formula, symmetry, system, theory, remark, result
MgNiRh₁₄, P4/mmm, -, r2SCAN + spin-orbit coupling, -, anisotropy constant K 0.27 MJ/m³; E_MCA 0.37 meV per magnetic atom
amorphous TiO2, -, "Co on Ti's site, mean over sites", HSE, this method failed its lab check; a learned potential made the glass; the carrier often lies away from the defect, (2−/3−) defect level above the top of the valence band 3.64 eV; (2−/3−) defect level below the bottom of the conduction band 0.60 eV
film of ErPt₃ on ZnO(000-1), -, -, r2SCAN with HSE06 band edges, this method failed its lab check; 4f levels left out, Schottky barrier to the conduction band -0.11 eV
La₃SbO₃, C2/m, "Zr_La, site 4i at 0.13 0 0.9, in the growth that favours it most", r2SCAN with HSE06 band edges, further charges may be stable, "defect formation energy ΔHD,q (q = +1, EF = EV) 0.53 eV"